Simulation summary

[r2SCAN+rVV10] TaN(100) slab (cubic polymorph), initially bare, with O surface coverage of 7.8 atoms per square nanometre, in-plane supercell area: 0.77 nm2 (remark: a rebuilt layer, which a real surface needn't reach; from a provisional projection; r2SCAN+rVV10's magnetism here may be an artefact; the starting surface has a lower form): mean O-Ta ICOHP (added O bonded to 2 Ta) = -6.82 eV, mean O-Ta bond order ICOBI (added O bonded to 2 Ta) = 0.88